Simulation summary

CdGeP<sub>2</sub> chalcopyrite, (110) in-plane biaxial strain of -3% / DFT-PBEsol / energy relative to the unstrained cell 17.78 meV/atom / mean in-plane stress, positive in tension -4.324 GPa
Sc2AlGaN4 [C2/m], -1.2% biaxial strain in the (001) plane / BLYP / energy relative to the unstrained cell 2.876 meV/atom / mean in-plane stress, positive in tension -3.664 GPa